Calculated properties

With r2SCAN+D4, we obtain for Er2AsBr2 (P-3m1) an exfoliation energy per unit area of 10.12 meV/Å².

Calculations on V2O5H2 (C2/m) with r2SCAN+U+rVV10 yield an exfoliation energy per unit area of 60.2 meV/Å².

Calculations on cadmium telluromolybdate (CdMoTeO6) (P-42_1m) with r2SCAN+rVV10 yield an exfoliation energy per unit area of 34.6 meV/Å² and an exfoliation energy without dispersion correction of 16.3 meV/Å².

With r2SCAN+rVV10, we obtain for In2YTe4 (R-3m) an exfoliation energy per unit area of 20.2 meV/Å² and an exfoliation energy without dispersion correction of 7.63 meV/Å².

With vdW-DF3-opt2, we obtain for 1T-Nb2CS2 an exfoliation energy per unit area of 26.44 meV/Å².

With r2SCAN+rVV10, we obtain for NbPdTe2 (P21/c) an exfoliation energy per unit area of 24.8 meV/Å² and an exfoliation energy without dispersion correction of 6.36 meV/Å².

Calculations on PS (Pbcn) with r2SCAN+D4 yield an exfoliation energy per unit area of 18.3 meV/Å² and an exfoliation energy without dispersion correction of 5.66 meV/Å².

With r2SCAN+rVV10, we obtain for Fe2VSe3 (P21/m) an exfoliation energy per unit area of 19.81 meV/Å².